formula  symmetry  functional  remark  enthalpy of mixing ΔH_mix from the Pm end members Ge3Si3N8 and C3Si3N8 [meV atom⁻¹]
Ge2CSi3N8  Pm  LDA  doubtful: the cell and its end members may not have kept one structure  0.816